First-principles data

1. CaY3Ni14 [R3m]: r2SCAN Ca-site Vzz 0.08 ×10²¹ V/m², EFG asymmetry (Ca) 0.00, magnitude of the Ca quadrupole coupling constant 0.076 MHz, frequency of the uppermost Ca NQR line 0.016 MHz
2. BaMo6Te8 [R-3]: r2SCAN+rVV10 Ba-site Vzz -6.35 ×10²¹ V/m², EFG asymmetry (Ba) 0.00, magnitude of the Ba quadrupole coupling constant 36.2 MHz, frequency of the uppermost Ba NQR line 18.1 MHz, Mo-site Vzz -3.43 ×10²¹ V/m², EFG asymmetry (Mo) 0.65